First-principles data

Formula  Case  Functional  Remark  Result
amorphous Ta3N5 with one added Ir atom  average of the lowest-energy sites of the cells  DD-PBE0 on r2SCAN geometries  not checked against measurements; a learned potential made the glass; charge or spin leaves the guest in some cells; a charge between them is left out, as it didn't stay on the guest  charge-state transition level (+/−) referenced to the VBM 1.62 eV
alpha-quartz SiO2  Hf_Si–F_i center, total magnetic moment 1 μB for q = 0 and 0 μB for q = -1, metastable configuration at q = -1  DFT-HSE06  -  charge-state transition level (0/−) referenced to the VBM 1.98 eV; charge-state transition level (0/−) under the CBM 5.84 eV